DFT results

## Hf3OS5 (P21/m)
r2SCAN+rVV10 results
minimum directional electron effective mass: 0.30 m₀
electron effective mass in the heaviest direction: 6.22 m₀
interband spacing to the next-higher band at the electron band edge: 0.24 eV
minimum CB to CB+1 separation ΔE_min around the CBM: 0.00 eV
absolute CBM offset between spin channels: 0.00 eV
hole effective mass in the lightest direction: 0.47 m₀

## trigonal AcZrNbO₆ (P-31c)
DFT-r2SCAN results
theoretical smallest valence-to-conduction band separation at the same k-point: 4.34 eV
theoretical fundamental gap including spin–orbit effects: 4.24 eV

## γ-GaSe (R3m)
r2SCAN+rVV10 results
shear modulus G: 20 GPa
elastic modulus: 50 GPa

## monoclinic CsZr₂Ti₃NbO₁₃ (P2₁/m)
DFT-HSE06 results
theoretical energy band gap: 4.74 eV

## tetragonal Be₂Si₂C₃ (I-4m2), temperature: 300, grain: 20
Boltzmann equation in r2SCAN+rVV10 results
Tr(κ_L)/3 at room temperature from DFT (r2SCAN) and the Boltzmann transport equation: 70.85 W m-1 K-1
minimum over directions of the lattice thermal conductivity κ_l at room temperature from r2SCAN Boltzmann transport: 54.93 W m-1 K-1
highest-to-lowest directional ratio of lattice thermal conductivity κ_l at room temperature obtained by solving the BTE with r2SCAN force constants: 1.43
average phonon linewidth-to-frequency ratio at room temperature from the Boltzmann transport equation with r2SCAN: 0.54 %
off-diagonal share of the lattice thermal conductivity at room temperature from r2SCAN Boltzmann transport: 0.33 %
mean phonon thermal conductivity κ_ph at room temperature and 20 nm grain size calculated using r2SCAN with van der Waals corrections: 16.72 W m-1 K-1

## rhombohedral CaHf₆TiCo₆PtSb₇As (R3m)
DFT-HSE06 results
theoretical smallest valence-to-conduction band separation at the same k-point: 1.44 eV

## monoclinic Ta(AsO₃)(TeO₃) (P2₁)
r2SCAN+rVV10 results
average volume per atom: 14.5 A^3/atom

## MnB (Cmcm), (101) surface
DFT-r2SCAN results
γ_surf: 2.52 J/m^2